DFT results

K2NiF4-type Ba2ZrO4(100), 6.3 Å film by PBEsol → surface energy σ 0.97 J m⁻²
chalcopyrite CuBSe2(110) [I-42d, #122], 5.6 Å film by HSE06 → surface energy σ 0.27 J m⁻²
Cr1 Mo2 N4 Ru1(11-20) [P3m1, #156], 7.0 Å film by HSE06 (remark: doubtful: it includes the strain energy of another functional's geometry) → surface energy σ 2.10 J m⁻²
Co3 Fe1 Pd2(11-20) [P3m1, #156], 3.9 Å film by HSE06 (remark: doubtful: it includes the strain energy of another functional's geometry) → surface energy σ 1.62 J m⁻²
Mg6 N1 Si2(111) [Fm-3m, #225], 9.8 Å film by PBEsol → surface energy σ 0.83 J m⁻²
Al5 As1 N1 P3(010) [Imm2, #44], 3.8 Å film by PET-OMat-S (machine-learned potential) → surface energy σ 0.65 J m⁻²
Pb3Sn2S4Se [I4mm], (100) surface, 4.2 Å film by PET-OMat-S (machine-learned potential) → surface energy σ 0.14 J m⁻²
Ir2In3 [P-3m1], (0001) surface, 22.0 Å film by optB86b-vdW (remark: doubtful: it includes the strain energy of another functional's geometry) → surface energy σ 1.15 J m⁻²
O1 Si1 Sr3(001) [Pnma, #62], 10.6 Å film by HSE06 → surface energy σ 0.60 J m⁻²
Ag7 Au2 Ga2(010) [C2/m, #12], 12.0 Å film by HSE06 (remark: doubtful: it includes the strain energy of another functional's geometry) → surface energy σ 1.05 J m⁻²
Y4AgIn [P4/mmm], (110) surface, 10.0 Å film by PBEsol → surface energy σ 1.00 J m⁻²
Br1 Eu1 O1(100) [P4/nmm, #129], 9.9 Å film by PBEsol → surface energy σ 0.77 J m⁻²